Calculated properties

formula, symmetry, case, theory, remark, result
Ba2 La1 O6 Ru1, R-3, "scandium substitutional on barium (Sc_Ba), 1 in 6", mTASK, not the ground state, computed energy separation between the highest filled and lowest empty states 0.000 eV
Ag1 Hg2 S4 Tl1, I-42m, -, PBEsol+D3(BJ), -, computed energy separation between the highest filled and lowest empty states 0.000 eV
Cu2 S4 Sn1 Zn1, I-4, "gallium substitutional on copper (Ga_Cu) (site 1 of 2), 1 in 10", HSE, -, computed energy separation between the highest filled and lowest empty states 0.000 eV
Al3 As7 Ga4, Imm2, "neutral native aluminum interstitial (Al_i), 28-atom cell", r2SCAN0, "doubtful: the moment doesn't fit the electron count, so bands are partly filled on this k-mesh", computed energy separation between the highest filled and lowest empty states 0.000 eV; total spin moment ms of the cell 1.5 Bohr magnetons; maximum local spin moment 0.299 Bohr magnetons
Cd5 S2 Se3, I-4m2, "neutral cadmium vacancy (V_Cd) (next to 4 Se), 30-atom cell", HSE, -, computed energy separation between the highest filled and lowest empty states 0.000 eV
Ge2 Si3 Sn3, Pmm2, -, GGA-PBEsol, -, computed energy separation between the highest filled and lowest empty states 0.000 eV
Cu4 Gd1 In1, F-43m, "hafnium substitutional on gadolinium (Hf_Gd), 1 in 4", HSE, -, computed energy separation between the highest filled and lowest empty states 0.000 eV
Ga1 S1, R-3m, "germanium substitutional on sulfur (Ge_S), 1 in 14", DD-r2SCANH, -, computed energy separation between the highest filled and lowest empty states 1.389 eV
tetradymite-type Sb2SeTe2, -, -, r2SCAN+D3(BJ), -, computed energy separation between the highest filled and lowest empty states 0.189 eV
Ga5 In2 Sb7, P1, -, optB86b-vdW, -, computed energy separation between the highest filled and lowest empty states 0.000 eV
As1 P2 Rb2, Fmmm, "neutral phosphorus vacancy (V_P), 30-atom cell", GGA-PBEsol, -, computed energy separation between the highest filled and lowest empty states 0.035 eV
Al1 As1 Ga7 Sb7, R3m, "neutral aluminum-on-antimony antisite defect (Al_Sb) (site 7 of 7), 48-atom cell", r2SCANh, -, computed energy separation between the highest filled and lowest empty states 0.000 eV